Relaxed structures from a DFT study of Os on Pt's site at the coherent twin boundary on (111) in Pt (Fm-3m)

They can include metastable forms and reference structures, such as a clean host or a free molecule. Learned potentials proposed many of the starting structures, and made any amorphous part.

A guest at one site (OsPt191), relaxed in r2SCAN:
192
Lattice="8.3613 -4.8274 0 0 9.6548 0 0 0 36.4897" pbc="T T T"
Pt 5.574 -3.218 2.238
Pt 6.969 -0.806 2.238
Pt 6.966 4.022 2.238
Pt 0 6.437 2.238
Pt 2.787 6.438 2.238
Pt 1.394 -0.805 2.251
Pt 4.181 -0.805 2.251
Pt 0 1.609 2.251
Pt 2.787 1.609 2.261
Pt 5.574 1.609 2.251
Pt 1.394 4.023 2.251
Pt 4.181 4.023 2.251
Pt 2.787 -1.589 4.536
Pt 5.588 -1.613 4.513
Pt 1.39 0.803 4.537
Pt 4.184 0.803 4.537
Pt 6.978 0.794 4.513
Pt 0.018 3.208 4.536
Pt 2.787 3.222 4.537
Pt 5.556 3.208 4.536
Pt 8.347 3.215 4.513
Pt 1.398 5.646 4.513
Pt 4.177 5.646 4.513
Pt 6.958 5.621 4.513
Pt 4.187 -2.4 6.789
Pt 6.977 -2.426 6.789
Pt 2.787 0.023 6.833
Pt 5.597 -0.013 6.783
Pt 1.413 2.402 6.833
Pt 4.161 2.402 6.833
Pt 6.959 2.402 6.789
Pt 0.015 4.826 6.789
Pt 5.559 4.826 6.789
Pt 8.339 4.814 6.783
Pt 2.787 4.853 6.783
Pt 1.388 7.255 6.789
Pt 5.574 -3.218 9.085
Pt 1.404 -0.773 9.085
Pt 4.17 -0.773 9.085
Pt 6.975 -0.809 9.085
Pt 0.033 1.602 9.085
Os 2.787 1.609 9.085
Pt 5.541 1.602 9.085
Pt 1.416 3.998 9.085
Pt 4.158 3.998 9.085
Pt 6.96 4.019 9.085
Pt 0 6.437 9.085
Pt 2.787 6.445 9.085
Pt 2.787 0.023 11.337
Pt 1.413 2.402 11.337
Pt 4.161 2.402 11.337
Pt 4.187 -2.4 11.382
Pt 6.977 -2.426 11.382
Pt 5.597 -0.013 11.388
Pt 6.959 2.402 11.382
Pt 0.015 4.826 11.382
Pt 5.559 4.826 11.382
Pt 8.339 4.814 11.388
Pt 2.787 4.853 11.388
Pt 1.388 7.255 11.382
Pt 2.787 -1.589 13.634
Pt 1.39 0.803 13.634
Pt 4.184 0.803 13.634
Pt 0.018 3.208 13.634
Pt 2.787 3.222 13.634
Pt 5.556 3.208 13.634
Pt 5.588 -1.613 13.658
Pt 6.978 0.794 13.658
Pt 8.347 3.215 13.658
Pt 1.398 5.646 13.658
Pt 4.177 5.646 13.658
Pt 6.958 5.621 13.658
Pt 5.574 -3.218 15.933
Pt 1.394 -0.805 15.919
Pt 4.181 -0.805 15.919
Pt 6.969 -0.806 15.933
Pt 0 1.609 15.919
Pt 2.787 1.609 15.91
Pt 5.574 1.609 15.919
Pt 1.394 4.023 15.919
Pt 4.181 4.023 15.919
Pt 6.966 4.022 15.933
Pt 0 6.437 15.933
Pt 2.787 6.438 15.933
Pt 4.18 -2.413 18.204
Pt 6.969 -2.414 18.204
Pt 0.003 0.002 18.204
Pt 2.787 0.001 18.195
Pt 5.571 0.002 18.204
Pt 1.394 2.413 18.195
Pt 4.18 2.413 18.195
Pt 6.967 2.414 18.204
Pt 0.001 4.827 18.204
Pt 2.787 4.824 18.204
Pt 5.574 4.827 18.204
Pt 1.394 7.242 18.204
Pt 6.968 -4.023 20.481
Pt 2.787 -1.608 20.479
Pt 5.574 -1.609 20.481
Pt 1.394 0.805 20.476
Pt 4.18 0.805 20.476
Pt 6.968 0.804 20.481
Pt 0.001 3.218 20.479
Pt 2.787 3.218 20.476
Pt 5.574 3.218 20.479
Pt 1.394 5.632 20.481
Pt 4.181 5.632 20.481
Pt 0 8.046 20.481
Pt 2.787 1.609 22.75
Pt 5.574 -3.218 22.757
Pt 1.393 -0.804 22.755
Pt 4.181 -0.804 22.755
Pt 6.968 -0.805 22.756
Pt 0 1.609 22.755
Pt 5.574 1.609 22.755
Pt 1.394 4.023 22.755
Pt 4.18 4.023 22.755
Pt 6.967 4.023 22.756
Pt 0 6.437 22.757
Pt 2.787 6.437 22.756
Pt 4.181 -2.413 25.028
Pt 6.968 -2.414 25.028
Pt 0 0 25.028
Pt 2.787 0.001 25.026
Pt 5.574 0 25.028
Pt 1.394 2.413 25.026
Pt 4.18 2.413 25.026
Pt 6.967 2.413 25.028
Pt 0 4.827 25.028
Pt 2.787 4.828 25.028
Pt 5.574 4.827 25.028
Pt 1.394 7.242 25.028
Pt 6.968 -4.023 27.33
Pt 2.787 -1.61 27.33
Pt 5.574 -1.609 27.33
Pt 1.394 0.805 27.33
Pt 4.18 0.805 27.33
Pt 6.968 0.805 27.33
Pt -0.001 3.219 27.33
Pt 2.787 3.218 27.33
Pt 5.575 3.219 27.33
Pt 1.394 5.632 27.33
Pt 4.181 5.632 27.33
Pt 0 8.046 27.33
Pt 4.181 -2.413 29.632
Pt 6.968 -2.414 29.632
Pt 0 0 29.632
Pt 2.787 0.001 29.634
Pt 5.574 0 29.632
Pt 1.394 2.413 29.634
Pt 4.18 2.413 29.634
Pt 6.967 2.413 29.632
Pt 0 4.827 29.632
Pt 2.787 4.828 29.632
Pt 5.574 4.827 29.632
Pt 1.394 7.242 29.632
Pt 5.574 -3.218 31.904
Pt 1.393 -0.804 31.905
Pt 4.181 -0.804 31.905
Pt 6.968 -0.805 31.904
Pt 0 1.609 31.905
Pt 2.787 1.609 31.91
Pt 5.574 1.609 31.905
Pt 1.394 4.023 31.905
Pt 4.18 4.023 31.905
Pt 6.967 4.023 31.904
Pt 0 6.437 31.904
Pt 2.787 6.437 31.904
Pt 6.968 -4.023 34.179
Pt 2.787 -1.608 34.181
Pt 5.574 -1.609 34.179
Pt 1.394 0.805 34.184
Pt 4.18 0.805 34.184
Pt 6.968 0.804 34.179
Pt 0.001 3.218 34.181
Pt 2.787 3.218 34.184
Pt 5.574 3.218 34.181
Pt 1.394 5.632 34.179
Pt 4.181 5.632 34.179
Pt 0 8.046 34.179
Pt 4.18 -2.413 36.456
Pt 6.969 -2.414 36.456
Pt 0.003 0.002 36.456
Pt 2.787 0.001 36.465
Pt 5.571 0.002 36.456
Pt 1.394 2.413 36.465
Pt 4.18 2.413 36.465
Pt 6.967 2.414 36.456
Pt 0.001 4.827 36.456
Pt 2.787 4.824 36.456
Pt 5.574 4.827 36.456
Pt 1.394 7.242 36.456

A guest at one site (OsPt191), relaxed in r2SCAN:
192
Lattice="8.3613 -4.8274 0 0 9.6548 0 0 0 36.4897" pbc="T T T"
Pt 4.191 -0.815 2.238
Pt 6.971 -0.79 2.238
Pt 5.56 1.605 2.238
Pt 1.39 4.037 2.238
Pt 4.17 4.013 2.238
Pt 2.801 6.432 2.238
Pt 5.589 -3.227 2.257
Pt 1.397 -0.807 2.261
Pt 0 1.614 2.261
Pt 2.772 1.601 2.257
Pt 6.964 4.021 2.261
Pt 0 6.454 2.257
Pt 2.811 -1.623 4.509
Pt 5.593 -1.613 4.518
Pt 4.167 0.79 4.518
Pt 6.962 0.823 4.518
Pt 0 3.245 4.509
Pt 2.768 3.214 4.518
Pt 5.551 3.205 4.509
Pt 4.194 5.618 4.518
Pt 1.399 5.651 4.518
Pt 6.99 -4.035 4.557
Pt 1.372 0.792 4.557
Pt 0 8.071 4.557
Pt 4.186 -2.417 6.782
Pt 6.986 -2.44 6.785
Os 0 0 6.79
Pt 2.755 -0.003 6.785
Pt 5.574 0 6.778
Pt 1.375 2.387 6.785
Pt 4.175 2.411 6.782
Pt 6.981 2.443 6.785
Pt 0 4.833 6.782
Pt 2.787 4.827 6.778
Pt 5.606 4.825 6.785
Pt 1.38 7.27 6.785
Pt 1.375 -0.794 9.048
Pt 0 1.588 9.048
Pt 6.986 4.033 9.048
Pt 5.552 -3.206 9.09
Pt 4.171 -0.793 9.075
Pt 6.962 -0.819 9.075
Pt 2.809 1.622 9.09
Pt 5.589 1.611 9.075
Pt 1.399 4.009 9.075
Pt 4.19 4.035 9.075
Pt 0 6.411 9.09
Pt 2.772 6.438 9.075
Pt 4.182 -2.415 11.383
Pt 6.973 -2.415 11.375
Pt 0 0 11.381
Pt 2.783 -0.004 11.375
Pt 5.574 0 11.379
Pt 1.388 2.412 11.375
Pt 4.179 2.413 11.383
Pt 6.967 2.419 11.375
Pt 0 4.829 11.383
Pt 2.787 4.827 11.379
Pt 5.578 4.824 11.375
Pt 1.395 7.246 11.375
Pt 6.966 -4.022 13.649
Pt 2.787 -1.609 13.649
Pt 1.396 0.806 13.649
Pt 0 3.218 13.649
Pt 5.574 3.218 13.649
Pt 0 8.043 13.649
Pt 5.574 -1.608 13.655
Pt 4.182 0.805 13.655
Pt 6.967 0.803 13.655
Pt 2.788 3.219 13.655
Pt 1.394 5.631 13.655
Pt 4.179 5.632 13.655
Pt 5.574 -3.218 15.928
Pt 1.393 -0.804 15.924
Pt 4.179 -0.804 15.929
Pt 6.968 -0.806 15.929
Pt 0 1.609 15.924
Pt 2.787 1.609 15.928
Pt 5.575 1.61 15.929
Pt 1.393 4.022 15.929
Pt 4.182 4.023 15.929
Pt 6.968 4.023 15.924
Pt 0 6.437 15.928
Pt 2.786 6.437 15.929
Pt 4.181 -2.414 18.205
Pt 6.968 -2.414 18.204
Pt 0 0 18.202
Pt 2.787 0 18.204
Pt 5.574 0 18.206
Pt 1.393 2.414 18.204
Pt 4.18 2.414 18.205
Pt 6.968 2.414 18.204
Pt 0 4.828 18.205
Pt 2.787 4.827 18.206
Pt 5.575 4.827 18.204
Pt 1.394 7.241 18.204
Pt 6.968 -4.023 20.48
Pt 2.787 -1.609 20.481
Pt 5.574 -1.609 20.482
Pt 1.394 0.805 20.48
Pt 4.181 0.804 20.482
Pt 6.968 0.805 20.482
Pt 0 3.218 20.481
Pt 2.787 3.218 20.482
Pt 5.574 3.218 20.481
Pt 1.394 5.632 20.482
Pt 4.181 5.632 20.482
Pt 0 8.046 20.48
Pt 5.575 -3.218 22.757
Pt 1.393 -0.804 22.756
Pt 4.181 -0.805 22.757
Pt 6.968 -0.805 22.757
Pt 0 1.609 22.756
Pt 2.787 1.609 22.757
Pt 5.574 1.609 22.757
Pt 1.393 4.023 22.757
Pt 4.181 4.023 22.757
Pt 6.968 4.023 22.756
Pt 0 6.437 22.757
Pt 2.787 6.437 22.757
Pt 4.181 -2.414 25.029
Pt 6.968 -2.414 25.029
Pt 0 0 25.03
Pt 2.787 0 25.029
Pt 5.574 0 25.029
Pt 1.393 2.413 25.029
Pt 4.181 2.414 25.029
Pt 6.968 2.414 25.029
Pt 0 4.828 25.029
Pt 2.787 4.827 25.029
Pt 5.575 4.827 25.029
Pt 1.393 7.241 25.029
Pt 6.968 -4.023 27.333
Pt 2.787 -1.609 27.331
Pt 5.575 -1.609 27.331
Pt 1.393 0.804 27.333
Pt 4.18 0.804 27.331
Pt 6.967 0.805 27.331
Pt 0 3.219 27.331
Pt 2.787 3.218 27.331
Pt 5.574 3.218 27.331
Pt 1.394 5.632 27.331
Pt 4.181 5.631 27.331
Pt 0 8.046 27.333
Pt 4.181 -2.414 29.633
Pt 6.968 -2.414 29.634
Pt 0 0 29.639
Pt 2.787 0 29.634
Pt 5.574 0 29.632
Pt 1.393 2.414 29.634
Pt 4.18 2.413 29.633
Pt 6.968 2.414 29.634
Pt 0 4.828 29.633
Pt 2.787 4.827 29.632
Pt 5.574 4.827 29.634
Pt 1.394 7.241 29.634
Pt 5.575 -3.219 31.906
Pt 1.394 -0.805 31.909
Pt 4.181 -0.805 31.904
Pt 6.968 -0.804 31.904
Pt 0 1.609 31.909
Pt 2.787 1.609 31.906
Pt 5.574 1.609 31.904
Pt 1.394 4.023 31.904
Pt 4.18 4.023 31.904
Pt 6.968 4.023 31.909
Pt 0 6.437 31.906
Pt 2.787 6.436 31.904
Pt 6.969 -4.023 34.187
Pt 2.785 -1.608 34.18
Pt 5.576 -1.61 34.179
Pt 1.393 0.804 34.187
Pt 4.179 0.804 34.179
Pt 6.968 0.806 34.179
Pt 0 3.216 34.18
Pt 2.786 3.218 34.179
Pt 5.576 3.22 34.18
Pt 1.394 5.633 34.179
Pt 4.182 5.631 34.179
Pt 0 8.047 34.187
Pt 4.181 -2.414 36.449
Pt 4.18 2.414 36.449
Pt 0 4.828 36.449
Pt 6.968 -2.414 36.464
Pt 0 0 36.473
Pt 2.786 0 36.464
Pt 5.574 0 36.451
Pt 1.393 2.413 36.464
Pt 6.968 2.414 36.464
Pt 2.787 4.827 36.451
Pt 5.575 4.828 36.464
Pt 1.393 7.241 36.464

A guest at one site (OsPt191), relaxed in r2SCAN:
192
Lattice="8.3613 -4.8274 0 0 9.6548 0 0 0 36.4897" pbc="T T T"
Pt 4.203 -0.818 2.235
Pt 6.985 -0.808 2.244
Pt 5.562 1.596 2.244
Pt 8.356 1.626 2.244
Pt 1.394 4.049 2.235
Pt 4.163 4.019 2.244
Pt 6.945 4.01 2.235
Pt 5.586 6.423 2.244
Pt 2.793 6.454 2.244
Pt 1.394 -0.78 2.279
Pt 0.021 1.597 2.279
Pt 2.766 1.597 2.279
Pt 7.001 -4.024 4.514
Pt 2.771 -1.58 4.514
Pt 5.575 -1.61 4.512
Os 1.394 0.805 4.521
Pt 4.148 0.804 4.514
Pt 6.968 0.805 4.512
Pt 0.017 3.19 4.514
Pt 2.77 3.19 4.514
Pt 5.573 3.218 4.512
Pt 1.394 5.633 4.512
Pt 4.181 5.632 4.512
Pt 0.016 8.075 4.514
Pt 0.019 0.011 6.75
Pt 2.768 0.011 6.75
Pt 1.394 2.391 6.75
Pt 6.947 -2.402 6.787
Pt 5.564 0.012 6.777
Pt 8.356 -0.015 6.777
Pt 4.202 2.426 6.787
Pt 6.983 2.417 6.777
Pt 2.792 4.813 6.777
Pt 5.584 4.839 6.777
Pt 1.394 7.217 6.787
Pt 4.165 7.244 6.777
Pt 5.569 -3.215 9.086
Pt 8.358 -3.216 9.067
Pt 4.177 -0.803 9.067
Pt 6.962 -0.802 9.086
Pt 2.79 1.611 9.067
Pt 5.579 1.613 9.086
Pt 1.394 4.019 9.067
Pt 4.186 4.026 9.086
Pt 6.971 4.025 9.067
Pt 0 6.43 9.086
Pt 2.787 6.43 9.086
Pt 1.394 8.846 9.067
Pt 4.18 -2.413 11.384
Pt 6.97 -2.415 11.38
Pt 0 0 11.374
Pt 2.787 0 11.374
Pt 5.573 0.001 11.384
Pt 1.394 2.413 11.374
Pt 4.179 2.412 11.38
Pt 6.969 2.415 11.384
Pt 0 4.826 11.384
Pt 2.787 4.826 11.384
Pt 5.575 4.828 11.384
Pt 1.394 7.243 11.38
Pt 1.394 0.805 13.647
Pt 6.968 -4.024 13.652
Pt 2.788 -1.608 13.652
Pt 5.576 -1.61 13.654
Pt 4.18 0.804 13.652
Pt 6.968 0.805 13.66
Pt 0.001 3.218 13.652
Pt 2.786 3.218 13.652
Pt 5.572 3.217 13.654
Pt 1.394 5.634 13.654
Pt 4.181 5.632 13.66
Pt -0.001 8.046 13.652
Pt 5.575 -3.218 15.93
Pt 1.394 -0.804 15.925
Pt 4.181 -0.805 15.928
Pt 6.968 -0.805 15.93
Pt 0.001 1.609 15.925
Pt 2.787 1.609 15.925
Pt 5.573 1.609 15.93
Pt 1.394 4.023 15.928
Pt 4.18 4.022 15.93
Pt 6.968 4.023 15.928
Pt 0 6.437 15.93
Pt 2.787 6.437 15.93
Pt 4.181 -2.414 18.206
Pt 6.968 -2.414 18.205
Pt 0 0 18.204
Pt 2.787 0 18.204
Pt 5.574 0 18.206
Pt 1.394 2.413 18.204
Pt 4.18 2.413 18.205
Pt 6.967 2.414 18.206
Pt 0 4.828 18.206
Pt 2.787 4.828 18.206
Pt 5.574 4.827 18.206
Pt 1.394 7.242 18.205
Pt 6.968 -4.023 20.482
Pt 2.787 -1.609 20.482
Pt 5.574 -1.609 20.483
Pt 1.394 0.805 20.481
Pt 4.18 0.805 20.482
Pt 6.968 0.805 20.483
Pt 0 3.218 20.482
Pt 2.787 3.218 20.482
Pt 5.574 3.218 20.483
Pt 1.394 5.632 20.483
Pt 4.181 5.632 20.483
Pt 0 8.046 20.482
Pt 5.574 -3.218 22.758
Pt 1.394 -0.804 22.758
Pt 4.181 -0.805 22.758
Pt 6.968 -0.805 22.758
Pt 0 1.609 22.758
Pt 2.787 1.609 22.758
Pt 5.574 1.609 22.758
Pt 1.394 4.023 22.758
Pt 4.181 4.023 22.758
Pt 6.968 4.023 22.758
Pt 0 6.437 22.758
Pt 2.787 6.437 22.758
Pt 4.18 -2.413 25.029
Pt 6.968 -2.414 25.03
Pt 0.001 0 25.031
Pt 2.786 0 25.031
Pt 5.574 0 25.029
Pt 1.394 2.413 25.031
Pt 4.181 2.414 25.03
Pt 6.968 2.414 25.029
Pt 0 4.827 25.029
Pt 2.787 4.827 25.029
Pt 5.575 4.827 25.029
Pt 1.394 7.241 25.03
Pt 6.968 -4.023 27.333
Pt 2.787 -1.609 27.333
Pt 5.574 -1.609 27.332
Pt 1.394 0.805 27.337
Pt 4.181 0.805 27.333
Pt 6.968 0.805 27.33
Pt 0 3.218 27.333
Pt 2.787 3.218 27.333
Pt 5.574 3.218 27.332
Pt 1.394 5.632 27.332
Pt 4.181 5.632 27.33
Pt 0 8.046 27.333
Pt 4.181 -2.414 29.633
Pt 6.968 -2.414 29.635
Pt 0 0 29.638
Pt 2.787 0 29.638
Pt 5.574 0 29.633
Pt 1.394 2.414 29.638
Pt 4.18 2.413 29.635
Pt 6.968 2.413 29.633
Pt 0 4.828 29.633
Pt 2.787 4.828 29.633
Pt 5.574 4.827 29.633
Pt 1.394 7.242 29.635
Pt 5.575 -3.219 31.905
Pt 1.394 -0.804 31.913
Pt 4.178 -0.803 31.905
Pt 6.969 -0.805 31.905
Pt 0.001 1.609 31.913
Pt 2.786 1.609 31.913
Pt 5.573 1.608 31.905
Pt 1.394 4.02 31.905
Pt 4.179 4.022 31.905
Pt 6.97 4.024 31.905
Pt 0 6.438 31.905
Pt 2.787 6.438 31.905
Pt 6.968 -4.023 34.187
Pt 2.787 -1.609 34.187
Pt 5.575 -1.609 34.174
Pt 1.394 0.805 34.196
Pt 4.18 0.805 34.187
Pt 6.968 0.805 34.175
Pt 0 3.218 34.187
Pt 2.787 3.218 34.187
Pt 5.574 3.218 34.174
Pt 1.394 5.632 34.174
Pt 4.181 5.632 34.175
Pt 0 8.046 34.187
Pt 4.193 -2.418 36.452
Pt 6.981 -2.421 36.47
Pt 2.791 -0.002 36.473
Pt 5.584 -0.009 36.452
Pt 1.394 2.418 36.473
Pt 4.167 2.406 36.47
Pt 6.955 2.41 36.452
Pt 0.003 4.84 36.452
Pt 2.784 4.84 36.452
Pt 5.564 4.818 36.452
Pt 8.358 4.825 36.473
Pt 1.394 7.256 36.47

A guest at one site (OsPt191), relaxed in r2SCAN:
192
Lattice="8.3613 -4.8274 0 0 9.6548 0 0 0 36.4897" pbc="T T T"
Pt 2.787 0.024 0.002
Pt 1.414 2.402 0.002
Pt 4.16 2.402 0.002
Pt 5.574 -3.218 2.239
Pt 1.41 -0.776 2.239
Pt 4.164 -0.776 2.239
Pt 6.967 -0.804 2.239
Pt 0.033 1.609 2.239
Os 2.787 1.609 2.238
Pt 5.542 1.609 2.239
Pt 1.41 3.994 2.239
Pt 4.165 3.994 2.239
Pt 6.968 4.023 2.239
Pt 0 6.437 2.239
Pt 2.787 6.436 2.239
Pt 6.98 -4.009 4.508
Pt 5.556 -1.605 4.508
Pt 8.339 -1.596 4.518
Pt 1.415 0.817 4.473
Pt 4.159 0.817 4.473
Pt 6.956 0.818 4.508
Pt 2.787 3.194 4.473
Pt 5.597 3.231 4.518
Pt 1.388 5.615 4.508
Pt 4.186 5.615 4.508
Pt 0.018 8.049 4.508
Pt 2.787 8.02 4.518
Pt 6.957 -2.404 6.786
Pt 0.014 0.008 6.767
Pt 2.787 -0.005 6.764
Pt 5.56 0.008 6.767
Pt 8.347 0.004 6.786
Pt 1.389 2.416 6.764
Pt 4.185 2.416 6.764
Pt 6.979 2.424 6.786
Pt 2.787 4.811 6.767
Pt 5.588 4.832 6.786
Pt 1.397 7.227 6.786
Pt 4.177 7.227 6.786
Pt 5.574 -3.218 9.088
Pt 1.388 -0.801 9.075
Pt 4.186 -0.801 9.075
Pt 6.979 -0.811 9.091
Pt 0 1.603 9.075
Pt 2.787 1.609 9.063
Pt 5.574 1.603 9.075
Pt 1.4 4.026 9.075
Pt 4.175 4.026 9.075
Pt 6.956 4.016 9.091
Pt 0 6.437 9.088
Pt 2.787 6.45 9.091
Pt 4.182 -2.41 11.387
Pt 6.97 -2.417 11.387
Pt 2.787 0.002 11.375
Pt 5.576 -0.001 11.382
Pt 1.395 2.413 11.375
Pt 4.179 2.413 11.375
Pt 6.965 2.41 11.387
Pt 0.004 4.827 11.387
Pt 2.787 4.829 11.382
Pt 5.57 4.827 11.387
Pt 8.36 4.826 11.382
Pt 1.392 7.245 11.387
Pt 6.968 -4.023 13.657
Pt 2.787 -1.607 13.655
Pt 5.575 -1.609 13.657
Pt 1.394 0.805 13.65
Pt 4.18 0.805 13.65
Pt 6.968 0.804 13.657
Pt 0.001 3.217 13.655
Pt 2.787 3.218 13.65
Pt 5.573 3.217 13.655
Pt 1.394 5.632 13.657
Pt 4.18 5.632 13.657
Pt -0.001 8.046 13.657
Pt 5.574 -3.218 15.932
Pt 1.394 -0.804 15.93
Pt 4.18 -0.804 15.93
Pt 6.968 -0.805 15.93
Pt 0.001 1.609 15.93
Pt 2.787 1.609 15.927
Pt 5.573 1.609 15.93
Pt 1.394 4.022 15.93
Pt 4.18 4.022 15.93
Pt 6.968 4.023 15.93
Pt 0 6.437 15.932
Pt 2.787 6.437 15.93
Pt 4.181 -2.414 18.207
Pt 6.968 -2.414 18.207
Pt 0 0 18.207
Pt 2.787 0 18.206
Pt 5.574 0 18.207
Pt 1.394 2.414 18.206
Pt 4.18 2.414 18.206
Pt 6.968 2.414 18.207
Pt 0 4.827 18.207
Pt 2.787 4.827 18.207
Pt 5.574 4.827 18.207
Pt 1.394 7.241 18.207
Pt 6.968 -4.023 20.484
Pt 2.787 -1.609 20.484
Pt 5.574 -1.609 20.484
Pt 1.394 0.805 20.483
Pt 4.18 0.805 20.483
Pt 6.968 0.804 20.484
Pt 0 3.218 20.484
Pt 2.787 3.218 20.483
Pt 5.574 3.218 20.484
Pt 1.394 5.632 20.484
Pt 4.18 5.632 20.484
Pt 0 8.046 20.484
Pt 5.574 -3.218 22.758
Pt 1.394 -0.804 22.759
Pt 4.18 -0.804 22.759
Pt 6.967 -0.804 22.759
Pt 0 1.609 22.759
Pt 2.787 1.609 22.76
Pt 5.574 1.609 22.759
Pt 1.394 4.022 22.759
Pt 4.181 4.022 22.759
Pt 6.968 4.023 22.759
Pt 0 6.437 22.758
Pt 2.787 6.436 22.759
Pt 4.18 -2.414 25.03
Pt 6.968 -2.413 25.03
Pt 0.001 0 25.031
Pt 2.787 0 25.033
Pt 5.574 0 25.031
Pt 1.394 2.413 25.033
Pt 4.18 2.413 25.033
Pt 6.968 2.414 25.03
Pt 0 4.827 25.03
Pt 2.787 4.827 25.031
Pt 5.574 4.827 25.03
Pt 1.394 7.241 25.03
Pt 6.968 -4.022 27.331
Pt 2.787 -1.61 27.333
Pt 5.574 -1.609 27.331
Pt 1.393 0.804 27.336
Pt 4.181 0.804 27.336
Pt 6.968 0.805 27.331
Pt 0 3.219 27.333
Pt 2.787 3.219 27.336
Pt 5.575 3.219 27.333
Pt 1.393 5.632 27.331
Pt 4.181 5.632 27.331
Pt 0 8.045 27.331
Pt 4.181 -2.412 29.633
Pt 6.969 -2.415 29.633
Pt 0.002 0.001 29.634
Pt 2.787 0.001 29.641
Pt 5.572 0.001 29.634
Pt 1.395 2.413 29.641
Pt 4.18 2.413 29.641
Pt 6.966 2.413 29.633
Pt 0.001 4.827 29.633
Pt 2.787 4.825 29.634
Pt 5.573 4.827 29.633
Pt 1.393 7.243 29.633
Pt 5.574 -3.218 31.901
Pt 1.394 -0.804 31.912
Pt 4.18 -0.804 31.912
Pt 6.968 -0.805 31.899
Pt 0.001 1.609 31.912
Pt 2.787 1.609 31.921
Pt 5.574 1.609 31.912
Pt 1.394 4.022 31.912
Pt 4.181 4.022 31.912
Pt 6.967 4.023 31.899
Pt 0 6.437 31.901
Pt 2.787 6.437 31.899
Pt 2.787 -1.594 34.194
Pt 5.587 -1.613 34.175
Pt 1.39 0.802 34.196
Pt 4.185 0.802 34.196
Pt 6.978 0.795 34.175
Pt 0.013 3.211 34.194
Pt 2.787 3.223 34.196
Pt 5.561 3.211 34.194
Pt 8.348 3.214 34.175
Pt 1.396 5.645 34.175
Pt 4.178 5.645 34.175
Pt 6.958 5.623 34.175
Pt 5.597 -0.013 36.448
Pt 8.339 4.814 36.448
Pt 2.787 4.854 36.448
Pt 4.186 -2.397 36.458
Pt 6.979 -2.427 36.458
Pt 6.956 2.4 36.458
Pt 0.017 4.824 36.458
Pt 5.557 4.824 36.458
Pt 1.388 7.258 36.458
